Computed values

According to HSE06 on r2SCAN geometries, an O atom (bonded to 2 In and 1 Ga; 3.65 Å from the defect) at interstitial H (charge +1; as a hydroxyl; nearest metals In at 2.7 Å, In at 2.7 Å, In at 2.7 Å, In at 3.2 Å and In at 3.2 Å) in amorphous In-Ga-Zn oxide (In:Ga:Zn = 10:1:1) (remark: such values missed their lab check; a learned potential made the glass; the structure isn't a minimum in HSE06) has a ¹⁷O quadrupole coupling constant (C_Q) of 4.20 MHz.